Simulation summary

| formula | space group | method | theoretical band gap, with any spin-orbit shift, less the depth of the self-trapped hole's level [eV] |
|---|---|---|---|
| Mg3SeS2 | Cc | derived from HSE06, and from the study of self-trapping (r²SCAN+rVV10, with the carrier's self-interaction removed), with any spin-orbit correction | 3.07 |
| InSeO4H | P-1 | derived from HSE06, and from the study of self-trapping (r²SCAN, with the carrier's self-interaction removed), with any spin-orbit correction | 3.20 |
| KRbCO3 | P21/c | derived from HSE06, and from the study of self-trapping (r²SCAN, with the carrier's self-interaction removed), with any spin-orbit correction | 3.61 |
| Li2ZnGeO4 | Pc | derived from HSE06, and from the study of self-trapping (r²SCAN+rVV10, with the carrier's self-interaction removed), with any spin-orbit correction | 3.90 |
| MgS | F-43m | derived from HSE06, and from the study of self-trapping (r²SCAN, with the carrier's self-interaction removed), with any spin-orbit correction | 3.59 |
| AsSeS5 | P1 | derived from HSE06, and from the study of self-trapping (r²SCAN+rVV10, with the carrier's self-interaction removed), with any spin-orbit correction | 2.55 |
| monoclinic NbAlO4 | - | derived from HSE06, and from the study of self-trapping (r²SCAN, with the carrier's self-interaction removed), with any spin-orbit correction | 3.35 |
| Al17O21N3 | P1 | derived from HSE06, and from the study of self-trapping (r²SCAN, with the carrier's self-interaction removed), with any spin-orbit correction | 3.28 |
| InLiF4 | Pbcn | derived from HSE06, and from the study of self-trapping (r²SCAN, with the carrier's self-interaction removed), with any spin-orbit correction | 2.28 |
| LuYO4 | Cm | derived from HSE06, and from the study of self-trapping (r²SCAN, with the carrier's self-interaction removed), with any spin-orbit correction | 3.95 |
| SnTi3O8 | P2 | derived from HSE06, and from the study of self-trapping (r²SCAN, with the carrier's self-interaction removed), with any spin-orbit correction | 2.29 |
| Bi2GeO5 | Cmc21 | derived from HSE06, and from the study of self-trapping (r²SCAN, with the carrier's self-interaction removed), with any spin-orbit correction | 2.43 |
| SnTiO4 | P-421m | derived from HSE06, and from the study of self-trapping (r²SCAN, with the carrier's self-interaction removed), with any spin-orbit correction | 2.25 |
| Na3POS3 | Cmc21 | derived from HSE06, and from the study of self-trapping (r²SCAN, with the carrier's self-interaction removed), with any spin-orbit correction | 2.39 |
| Aurivillius-phase Ta2Bi2CaO9 | Cmc21 | derived from HSE06, and from the study of self-trapping (r²SCAN, with the carrier's self-interaction removed), with any spin-orbit correction | 2.71 |
| Bi6Ti3WO18 | P1 | derived from HSE06, and from the study of self-trapping (r²SCAN, with the carrier's self-interaction removed), with any spin-orbit correction | 2.44 |